Computed values

HSE06 (relaxed in HSE06) + transition-state theory with r²SCAN prefactors run on H at an interstitial site in low-density amorphous InGaZnO4, ρ = 5.24 g cm⁻³, structure 7, 168 atoms per cell (remark: a learned potential made the glass; the activation energy is too high, to judge by measurements) finished: log10 of the defect's diffusivity in cm²/s (charge +1, at 100 °C) = -17.1, log10 of the defect's diffusivity in cm²/s (charge +1, at 200 °C) = -13.8, log10 of the defect's diffusivity in cm²/s (charge +1, at 300 °C) = -11.8, log10 of the defect's diffusivity in cm²/s (charge +1, at 400 °C) = -10.3
HISS + transition-state theory with r²SCAN prefactors run on oxygen vacancy in amorphous indium–gallium–zinc oxide (In:Ga:Zn atomic ratio 5:1:6), structure 5, 162 atoms per cell (remark: a learned potential made the glass; not checked against measurements) finished: log10 of the defect's diffusivity in cm²/s (at 100 °C, Fermi level at the conduction band minimum, with trapping at charge 0) = -16.8, log10 of the defect's diffusivity in cm²/s (at 200 °C, Fermi level at the conduction band minimum, with trapping at charge 0) = -13.4, log10 of the defect's diffusivity in cm²/s (at 300 °C, Fermi level at the conduction band minimum, with trapping at charge 0) = -11.2, log10 of the defect's diffusivity in cm²/s (at 400 °C, Fermi level at the conduction band minimum, with trapping at charge 0) = -9.7